cubic Sc3MnS4 (Pm-3m, No. 221) was studied in PET-OMat-S (machine-learned potential) (remark: doubtful: the cell and its end members may not have kept one structure), where its mixing enthalpy with respect to Fm-3m ScS and Fm-3m MnS equals -7.263 meV atom⁻¹.